Calculated properties

Crystal  Functional  Remark  Result
F-43m LiAlSi(100) on P-1 Nb2Se9(001)  r2SCAN+rVV10 with HSE06 band edges  -  VBO (LiAlSi relative to Nb2Se9) 0.90 eV; CBO (LiAlSi relative to Nb2Se9) -0.12 eV
cubic beryllium selenide (110)/tetragonal copper aluminum disulfide (110) heterostructure, fit 2  r2SCAN+rVV10  this method missed its lab check  VBO (BeSe relative to CuAlS2) -0.68 eV; CBO (BeSe relative to CuAlS2) 0.02 eV